DFT results

interstitial sodium near the interface between amorphous Al₂O₃ and the underlying amorphous InGaZn₄O₇ (1.4 Å into the amorphous Al2O3 from interface 1, bonded to 6 O at charge +1, Fermi level at the VBM of amorphous InGaZn4O7, against bcc Na) was studied in r2SCAN (remark: one site in one model; not checked against measurements), where its formation energy (charge +1) equals -2.59 eV.
Within DD-PBE0 on HSE06 geometries, the tungsten–yttrium complex (W_Hf–Y_Zr) in ZrHfO₄ (Pc) (polar orthorhombic phase, Hf and Zr in alternate (001) planes, charge -1, spin 1, about C1 symmetry, nucleus: Y with 8 O at 2.18 to 3.06 Å, part of the defect, 3.74 Å from the atom with the most spin) (remark: hardly checked against measurements for such a metal; the isotropic part lacks core polarization) is found to have an isotropic ⁸⁹Y hyperfine coupling a of -0.24 MHz and an axial ⁸⁹Y hyperfine coupling b (A∥ = a + 2b) of -0.10 MHz.
wz-AlN with a cation-site Y concentration of 8.33% (film orientation (0001), -1% biaxial strain, single quasi-random Al₄₄Y₄N₄₈ supercell, lowest unconstrained path located for switching 48 formula units) was studied in HSE06 on r2SCAN+rVV10 geometries, where its computed band gap (at the transition state) equals 4.56 eV.
CH₃CCHCCH₂ adsorbed on Al/Cu-terminated η2-CuAl(001) (axes b < c < a) was studied in optB88-vdW//rev-vdW-DF2 (remark: the same calculation in rev-vdW-DF2 missed its lab check), where its formation energy (against CH4(g) and H2(g)) equals 4.70 eV.
Within rev-vdW-DF2, an ordered monolayer of the thiol C2H6S (R-SH → RS* + ½ H2, R = ethyl) on pristine NiAl(110) (packing density 4.33 molecules/nm², 1 per supercell) (remark: not checked against measurements) is found to have a reaction energy per molecule (from the uncoated surface and the gas, negative if favourable) of -1.23 eV, a reaction energy per area (from the uncoated surface and the gas, negative if favourable) of -5.3 eV/nm² and a work function of the uncoated surface of 4.90 eV.
Within DD-r2SCAN, a vanadium atom occupying a titanium lattice site in rutile (TiO₂) (M_tot = 0 μ_B at q = +1, M_tot = 1 μ_B at q = 0) (remark: depends on the cell's size; from an extrapolated curve; such barriers missed their lab check, and real ones can be far lower) is found to have a classical capture barrier from the configuration-coordinate curves (electron capture at charge +1) of 0.04 eV.
Within PBEsol on HSE06 geometries, the iron–tin complex (Fe_Ga–Sn_Ga) in alpha-GaN (charge 0, spin 2, about Cs symmetry, nucleus: Ga with 4 N at 1.92 to 1.96 Å, 3.26 Å from the atom with the most spin, mean of 2 alike) is found to have a quadrupole coupling eQVzz/h of ⁶⁹Ga of 5.89 MHz and a net spin on the atom (in its Voronoi cell) of 0.006 electrons.
Within RPBE//r2SCAN+rVV10, the etch step CH3F(g) → CH3 (on 3 W) + F (on 1 W) (CH3F breaking its C-F bond) on W(110) at zero adsorbate coverage (lateral cell area of 1.13 nm²) (remark: not checked against measurements) is found to have a reaction energy (from the separated reactants to the product) of -1.86 eV.
Within PBEsol, Ta at the coincidence interface of Rh(111) with Ta-terminated WC-type TaN(0001) (one solute atom per 1.00 nm², matched at 16:13 surface cells, rotated by 13.9°, TaN strained by 1.5% and 1.5%) (remark: the same calculation in r2SCAN missed its lab check; an idealized interface, with no sites tried inside the TaN; the conductor would break within itself first) is found to have a Rice-Wang change in the work of separation per solute atom (negative if embrittling) (solute on the Rh fracture surface) of -0.42 eV.
The etch step (*Ge)(*Si)GeCl2 + H(g) → (*Ge)GeHCl2 + *Si• (H• breaking the Ge-Si back bond, from the Ge side; once the site has reacted with 1 Cl2) on dimerized Si₀.₅Ge₀.₅(100)-(2×1) with all dimer atoms singly capped by chlorine (at a site with one Ge that starts bonded to Cl at 2.18, Cl at 2.27, Si at 2.44 and Ge at 2.52 Å, whose 2.44 Å bond breaks, 1.22 nm² cell) was studied in r2SCAN+rVV10 (remark: includes the strain of a crowded layer; one random arrangement of the alloy; so low a frequency is only rough), where its lower bound on the transition state's imaginary frequency equals 191 cm-1.
Interstitial H in AlSb (F-43m) (charge +1, no free-carrier scattering, 1e20 defects/cm³) was studied in r2SCAN + T-matrix and Boltzmann transport (remark: this method missed its lab check on dopants that give free carriers; the defect's scattering is probably a little low; rough, as an atom is too loosely held to be harmonic), where its lattice thermal conductivity at 300 K (with only the defect's force-constant change, as if it had no mass) equals 38.6 W/(m K).
Within RPBE, in-plane diffusion of the H interstitial within the (131) twin boundary in C54 TiSi₂ (conventional cell with a the shortest and c the longest edge) (remark: not checked against measurements) is found to have a migration barrier (along [10-1]) of 0.72 eV, a migration barrier (in the plane, perpendicular to [10-1]) of 0.77 eV, a migration barrier in the easiest direction minus the bulk's of 0.34 eV and a migration barrier in the easiest direction minus the bulk's, plus the segregation energy of 0.07 eV.
An O atom (bonded to 2 In and 1 Zn; 3.10 Å from the defect) at an O vacancy (charge 0; the missing O was bonded to 3 In and 1 Zn; nearest metals In at 1.9 Å, In at 2.2 Å, Zn at 2.5 Å, In at 2.6 Å and Ga at 3.2 Å) in amorphous In-Ga-Zn oxide (In:Ga:Zn = 4:1:1) was studied in r2SCAN (remark: such values missed their lab check; a learned potential made the glass), where its quadrupole coupling C_Q of ¹⁷O equals 5.34 MHz and its field-gradient asymmetry η equals 0.50.
Within HSE06, the aluminum–lanthanum complex (Al_Zr–La_Zr) in monoclinic ZrO₂ (charge -1, spin 1/2, about C1 symmetry, nucleus: Zr with 7 O at 2.08 to 2.22 Å, 3.1 Å from the atom with the most spin) (remark: this charge is never the stable one; the isotropic part is numerically unsure by about 3 MHz; the isotropic part lacks core polarization) is found to have a principal ⁹¹Zr hyperfine value (smallest in size) of 5.26 MHz, a principal ⁹¹Zr hyperfine value (middle in size) of 5.53 MHz and a principal ⁹¹Zr hyperfine value (largest in size) of 6.20 MHz.
a wurtzite AlN(0001) slab between two RhAl(110) contacts held at equal potential (8 cation planes thick, CsCl-type RhAl strained to fit the film, abrupt single-domain model, polarized from bottom to top, with one N vacancy in the outermost layer at the bottom interface, one per 83 Å², neutral cell, planes counted from the interface that the polarization points away from) was studied in r2SCAN+rVV10 (remark: not checked against measurements; the electrode is strained by up to 6.4%; an electrode reconstructed), where its out-of-plane polar cation-anion offset in cation plane 1 equals 0.54 Å, its out-of-plane polar cation-anion offset in cation plane 2 equals 0.58 Å, its out-of-plane polar cation-anion offset in cation plane 3 equals 0.59 Å, its out-of-plane polar cation-anion offset in cation plane 4 equals 0.59 Å, its out-of-plane polar cation-anion offset in cation plane 5 equals 0.59 Å and its out-of-plane polar cation-anion offset in cation plane 6 equals 0.59 Å.
the reaction SiH4* → SiH3* + H* on Si-terminated tetragonal MoSi2(112) precovered with 4.0 PF3 per nm² (1.24 nm² cell) was studied in rev-vdW-DF2 (remark: this method missed its lab check on clean surfaces' barriers; the surface itself rearranges; the layer rearranges into a lower form than its reference; an adsorbed state may be short-lived; the layer has a lower arrangement that the search missed; counts from the reactant's rearranged layer; the top may be too high, as its layer is in a higher form than the reactant's; the search may have missed a lower arrangement of the layer), where its activation barrier from the adsorbed reactant equals 0.85 eV.
Within HSE06, nitrogen substituting for oxygen near the interface of amorphous Al₂O₃ on amorphous InGa₃Zn₂O₈ (6.3 Å from interface 1 in a-InGa₃Zn₂O₈, coordinated by 1 Ga, 2 In and 1 Zn) (remark: one site in one model; a metastable level; the glass itself may hold the carrier; includes a wider rearrangement of the stack; a lower state of another sort isn't counted; not converged with the cell's size; an unsure charge correction; this method missed its lab check; includes rebonding) is found to have a vertical level above valence band of amorphous InGa3Zn2O8 (charge +3 to +4) of 0.55 eV, a relaxation energy after the vertical transition (charge +3 to +4) of 1.60 eV and a mass-weighted displacement ΔQ between the charge states (+4/+3) of 21.0 amu^½ Å.
Within PBEsol, the band of the antisymmetric N-C stretch of CH3 bonded to N (mixed with the rock of CH3 bonded to N; the lower in wavenumber of 2 such; one mode per cell) at the reacting site after the step SiMe3(NMe2) → SiMe3* + NMe2* on bare Cu(111) (0.9 nm² cell) (remark: the product may have lower forms) is found to have a mean length of the stretching bonds of 1.459 Å.
The model's only Al atom bonded to three O and one Ta in the amorphous Al2O3 in a stack of amorphous Al2O3 between TaN(001) electrodes was studied in PBEsol on r2SCAN geometries (remark: atoms' shifts narrowly missed their lab check; one small model of the interface; the stack has a lower, rebuilt form; the shift's zero is unsure by a few tenths of an eV; the frozen core made Al's shifts 12% off in test molecules), where its initial-state Al 2p binding-energy shift (relative to the mean line 3 to 5.5 Å from the metal in the amorphous Al2O3) equals -0.49 eV.
Within LAK ΔSCF on r2SCAN geometries, an O atom (neighbours Zn at 2.01 Å (which has 4 O), In at 2.09 Å (5 O), Zn at 2.15 Å (5 O), In at 2.15 Å (5 O); 2.88 Å from the defect) at interstitial H (charge -1; as H on metal; nearest metals In at 1.8 Å, In at 1.9 Å, Zn at 2.8 Å, Ga at 2.9 Å and Zn at 3.2 Å) in a-InGaZnO (In:Ga:Zn = 5:1:3) (remark: not checked against measurements; a learned potential made the glass; usually not the lowest form at this charge; without the cell's charged background, about 0.2 eV higher per unit of positive charge) is found to have a core-level O 1s binding-energy shift (relative to its element's mean in the defect-free film) of -0.41 eV.
Within ωB97X-D3(BJ), the gas-phase abstraction SiH2I2 + GeH3 → SiH2I + GeH3I is found to have a reaction entropy at 298 K and 1 bar of 10.6 J/(mol K) and a zero-point contribution to the reaction enthalpy of 1.9 kJ/mol.
Within HSE06 on r2SCAN geometries, an O atom (bonded to 2 In and 1 Zn; to 3 In and 1 Zn without the defect; 2.94 Å from the defect) at an O vacancy holding one H (charge +1; as H on metal; the missing O was bonded to 1 In and 2 Zn; nearest metals Zn at 1.9 Å, Zn at 2.0 Å, In at 2.3 Å, Zn at 2.8 Å and Zn at 3.1 Å) in a-InGaZnO (In:Ga:Zn = 5:1:6) (remark: such values missed their lab check; a learned potential made the glass; includes a lasting rearrangement of the glass) is found to have a quadrupole coupling C_Q of ¹⁷O of 2.46 MHz.
Within r2SCAN+rVV10, Sr-doped polar orthorhombic Hf₀.₅Zr₀.₅O₂ (Pca2₁) with Sr on 3.12% of cation sites and charge-compensating vacancies on 1.56% of O sites (film orientation (111), biaxial strain -1%, one Zr₁₆Hf₁₅SrO₆₃ SQS, switching path: uniform, via Pbcm, oxygen through the cation planes) is found to have a volume per cation site (at the transition state) of 32.82 Å³ and a computed band gap (at the transition state) of 3.95 eV.
One impact of a neutral 50 eV Ar atom on H-saturated Si(111) (one H per top Si) after 7.8 nm⁻² of exchange, F replacing H (normal incidence, impact parameter 1.72 Å to F (1.6 Å above the top) and 1.72 Å to Si (at the top), slab at 0 K) was studied in r2SCAN molecular dynamics (remark: the slab is thin for this impact; one trajectory, not a mean), where its greatest depth of the Ar (below the host's highest atom, negative above it) equals 1.98 Å.